Computed values

## hexagonal HfRe2 in P63/mmc, +0.75% biaxial strain in the (0001) plane
SevenNet-l3i5 (machine-learned potential) results
remark: without LO-TO splitting
maximum zone-center phonon frequency (no LO-TO splitting): 264 cm^-1